At the r²SCAN on r²SCAN+rVV10 geometries level, a C atom (in C14H17Ru; bonded to C and Ru, and to 3 Ir of the surface) of reacted Ru(EtCp)2 (split into C14H17Ru (on Ir) and H (on Ir)) on pristine Ir(111) (coverage 0.98 × 10¹⁴ cm⁻²) (remark: other products may be lower) shows a Bader charge of C (ground state) of -0.39 e, a Bader charge of C (with the core hole, counting its charge) of -1.02 e and an adsorbate's gain of Bader electrons with the core hole (which overstates the charge transfer) of 1.15.